With LDA, we obtain for PdAu5Al6 (C2/m) a density of states within about 0.4 eV of the Fermi level of 0.253 states/eV per atom. Calculations on ordered Hf0.25Zr0.5Ti0.25Si2 (Cm) (+6.75% shear strain between [001] and [010]) with LDA yield a density of states within about 0.4 eV of the Fermi level of 0.278 states/eV per atom. With GGA-PBE, we obtain for Cu2SnO4 (Fd-3m) a density of states within about 0.4 eV of the Fermi level of 0.878 states/eV per atom and a largest spin moment on one atom of 0.002 μB. With LAK, we obtain for Ti3MoSi8 (P2/m) a density of states within about 0.4 eV of the Fermi level of 0.497 states/eV per atom. With GGA-PBEsol, we obtain for PtNi4Si10 (R-3m) a density of states within about 0.4 eV of the Fermi level of 0.288 states/eV per atom. With LDA, we obtain for TaMn2 (P63/mmc) (-0.8% biaxial strain in the (0001) plane) a density of states within about 0.4 eV of the Fermi level of 1.409 states/eV per atom. With r²SCAN, we obtain for Ba2LaCu2NbO8 (P4/mmm) (remark: doubtful) a density of states within about 0.4 eV of the Fermi level of 0.135 states/eV per atom. With rev-vdW-DF2, we obtain for alpha-AgF2 (Pbca) (+1% biaxial strain in the (001) plane) a density of states within about 0.4 eV of the Fermi level of 0.545 states/eV per atom, an energy relative to the unstrained cell of 0.698 meV/atom and a mean in-plane stress, positive in tension of 1.052 GPa. With LDA, we obtain for ordered TiMoSe0.5Te3.5 (P3m1) (on the lattice of W2Mo2SeTe7) a density of states within about 0.4 eV of the Fermi level of 0.559 states/eV per atom. With GGA-PBEsol, we obtain for AgAu6Mg5 (P3m1) a density of states within about 0.4 eV of the Fermi level of 0.318 states/eV per atom. With GGA-PBEsol, we obtain for CoNiCuAl3 (Pm) (-2.25% biaxial strain in the (010) plane) a density of states within about 0.4 eV of the Fermi level of 0.420 states/eV per atom, a spin polarisation near the Fermi level of -6.63 %, a largest spin moment on one atom of 0.421 μB, an energy relative to the unstrained cell of 6.494 meV/atom and a mean in-plane stress, positive in tension of -3.889 GPa. Calculations on Ru5Ni3Ge4 (Pmm2) (on the lattice of Co5Ni3Ge4) with r²SCAN yield a density of states within about 0.4 eV of the Fermi level of 0.746 states/eV per atom. With PBE+D3, we obtain for ordered Mg0.5Hg0.5Te5 (C2/m) a density of states within about 0.4 eV of the Fermi level of 0.332 states/eV per atom. With GGA-PBE, we obtain for WMo2VS8 (Pm) a density of states within about 0.4 eV of the Fermi level of 0.419 states/eV per atom. With r²SCAN, we obtain for Ag (I4/mmm) a density of states within about 0.4 eV of the Fermi level of 0.268 states/eV per atom. With r2SCAN+D3(BJ), we obtain for Zr3CN2 (C2/m) (+1.8% shear strain between [001] and [010]) a density of states within about 0.4 eV of the Fermi level of 0.278 states/eV per atom. Calculations on TaSiC2 (P3m1) with WC yield a density of states within about 0.4 eV of the Fermi level of 0.284 states/eV per atom. Calculations on TaNbS2Se2 (P3m1) with r2SCAN+D3(BJ) (remark: doubtful) yield a density of states within about 0.4 eV of the Fermi level of 0.644 states/eV per atom. Calculations on ordered HgS0.125Te0.875 (Pmmm) with optB88-vdW yield a density of states within about 0.4 eV of the Fermi level of 0.488 states/eV per atom. Calculations on ordered WNbSe3.5Te0.5 (Pm) (-1.5% biaxial strain in the (001) plane) with GGA-PBE yield a density of states within about 0.4 eV of the Fermi level of 0.467 states/eV per atom. Calculations on Pb7C4Ge3 (R3m) (at 3 GPa) with r²SCAN yield a density of states within about 0.4 eV of the Fermi level of 0.343 states/eV per atom. With GGA-PBE, we obtain for WMnFe4 (P63mc) a density of states within about 0.4 eV of the Fermi level of 1.291 states/eV per atom, a spin polarisation near the Fermi level of -4.64 % and a largest spin moment on one atom of 2.704 μB. With PBE+D3, we obtain for Ga5AlN5P (P3m1) (+4.5% biaxial strain in the (0001) plane) a density of states within about 0.4 eV of the Fermi level of 0.040 states/eV per atom, an energy relative to the unstrained cell of 47.61 meV/atom and a mean in-plane stress, positive in tension of 12.23 GPa. Calculations on RuCo2NiSi8 (Cm) (at 12 GPa) with GGA-PBEsol yield a density of states within about 0.4 eV of the Fermi level of 0.322 states/eV per atom.